Calculated properties

1. Al7Co in P2/m, #10: MACE-MPA-0 (machine-learned potential) compression modulus 93 GPa